Simulation summary

tetragonal Rh2SrGe2 (I4/mmm, No. 139), (101) face, top layer half a plane of Sr, then Rh by r2SCAN => surface energy 1.40 J/m2
orthorhombic NiTb3Si2 (Pnma, No. 62), (101) face, top layer Tb, then Tb and TbSi by r2SCAN => surface energy 1.07 J/m2
tetragonal SnIn2Se (I-42d, No. 122), (101) face, top layer half a plane of In, then Se, In and Sn by r²SCAN+rVV10 => surface energy 0.59 J/m2
tetragonal HoSe2 (P4/nmm, No. 129), (001) face, top layer Se, then Ho by r2SCAN => surface energy 0.53 J/m2
rhombohedral Hf2CN (R-3m, No. 166), (10-14) face, top layer Hf2CN, then Hf2CN by r2SCAN => surface energy 1.74 J/m2
2H-GaAs, (11-20) face, top layer GaAs, then GaAs by r2SCAN => surface energy 0.63 J/m2 [measured: GaAs (F-43m): surface energy = 0.76 J/m² (single crystal, (110) face, double cantilever beam)]
hexagonal Ta3SiC2 (P63/mmc, No. 194), (0001) face, top layer half a plane of Si, then Ta by r2SCAN => surface energy 2.35 J/m2
rhombohedral BiCa3O6 (R-3, No. 148), (10-11) face, top layer half a plane of Bi, then CaO2 by r2SCAN => surface energy 0.63 J/m2
orthorhombic Ba2Ge (Pnma, No. 62), (100) face, top layer Ba, then Ba by r2SCAN => surface energy 0.56 J/m2
CsCl-type WTa, (111) face, top layer half a plane of W, then Ta by r2SCAN => surface energy 3.48 J/m2
orthorhombic NiDy2BaO5 (Immm, No. 71), (100) face, top layer NiDy2BaO5, then NiDy2BaO5 by r²SCAN+U => surface energy 1.37 J/m2
VInO4-I, (010) face, top layer 2 O (out of 6 O), then In, half a plane of V, 4 O (out of 6 O) and In2V2O4 by r2SCAN => surface energy 0.65 J/m2